r2SCAN meta-GGA gives ordered In0.8Al0.2As0.2Sb0.8 in Imm2 a lattice constant a of 4.516 Å, a lattice constant b of 4.516 Å and a lattice constant c of 31.97 Å.
r2SCAN meta-GGA predicts that a Pt-for-Pd substitution (PtPd) (12-fold site) in Pd5AgSi in P4/mmm (1-in-20 replacement) has a lattice constant a of 3.957 Å, a lattice constant c of 6.886 Å, a mean distance from the doped site to its 12 nearest neighbours of 2.828 Å and a change in volume per atom of 0.062 %.
r2SCAN meta-GGA predicts that a Ba-for-Ca substitution (BaCa) (12-fold site) in SrCa8Mg4 in I4/mmm (dopant: Ba, 12.5%) has a lattice constant a of 12.13 Å, a lattice constant c of 6.861 Å, a mean distance from the doped site to its 12 nearest neighbours of 3.866 Å and a change in volume per atom of 3.638 %.
DFT (PBEsol) predicts that a Pd-for-Pt substitution (PdPt) in Pt2Ni3 in R-3m (1-in-14 replacement) has a lattice constant a of 2.648 Å, a lattice constant c of 31.04 Å, a mean distance from the doped site to its 12 nearest neighbours of 2.631 Å and a change in volume per atom of -0.154 %.
r2SCAN meta-GGA gives a Cr-for-vanadium substitution (Cr_V) in D022 VPt3 in I4/mmm (1-in-9 replacement) a lattice constant a of 3.866 Å, a lattice constant c of 7.886 Å, a mean distance from the doped site to its 12 nearest neighbours of 2.767 Å and a change in volume per atom of 0.006 %.
r2SCAN meta-GGA gives Pd3Ag2Al in C2/m a lattice constant a of 4.181 Å, a lattice constant b of 12.52 Å and a lattice constant c of 7.066 Å.
r2SCAN meta-GGA predicts that a Pt-for-Pd substitution (PtPd) in Y2PdAs2 in P63mc (1-in-8 replacement) has a lattice constant a of 4.256 Å, a lattice constant c of 14.04 Å, a mean distance from the doped site to its 3 nearest neighbours of 2.476 Å and a change in volume per atom of -0.014 %.
r2SCAN meta-GGA predicts that ordered Sc0.25Al0.75N in P3m1 has a lattice constant a of 3.195 Å and a lattice constant c of 20.57 Å.
r2SCAN meta-GGA predicts that an In-for-Sn substitution (InSn) (site 1 of 2) in Sn2GeSi11 in Cm (1-in-6 replacement) has a lattice constant a of 6.852 Å, a lattice constant b of 3.952 Å, a lattice constant c of 23.02 Å, a mean distance from the doped site to its 4 nearest neighbours of 2.526 Å and a change in volume per atom of -0.217 %.
r2SCAN meta-GGA gives a Br-for-Se substitution (BrSe) in Nb5Se4 in I4/m (1-in-12 replacement) a lattice constant a of 9.962 Å, a lattice constant c of 3.442 Å, a mean distance from the doped site to its 6 nearest neighbours of 2.914 Å and a change in volume per atom of 0.185 %.
r²SCAN+D3(BJ) predicts that an I-for-Te substitution (ITe) in ordered W0.5Mo0.5S1.75Te0.25 in Pm (1-in-4 replacement) has a lattice constant a of 5.540 Å, a lattice constant b of 3.215 Å, a lattice constant c of 12.74 Å, a mean distance from the doped site to its 3 nearest neighbours of 2.777 Å and a change in volume per atom of -0.160 %.
r2SCAN meta-GGA gives Zr3Pd5 in P4/mmm a lattice constant a of 3.463 Å and a lattice constant c of 11.72 Å.